Task: estimate the r2SCAN+rVV10 result for β-Si3N4(0001) with 6.0 NH2 and 6.0 NH per nm², after adsorbing 2.7 HCl per nm² (1.50 nm² cell) (remark: from a provisional projection).
Answer: mean ICOHP for H-N pairs where the added H binds to 1 N -8.29 eV and mean BO(H–N) by ICOBI, added H bonded to 1 N 0.77

Q: What does r2SCAN+rVV10 give for AlN(10-10), with one NH2 on each top Al and one H on each top N, after adsorbing 2.2 HF per nm² (0.93 nm² surface cell) (remark: from a provisional projection)?
A: The mean ICOHP for H-N pairs where the added H binds to 1 N is -9.09 eV and the mean BO(H–N) by ICOBI, added H bonded to 1 N is 0.83.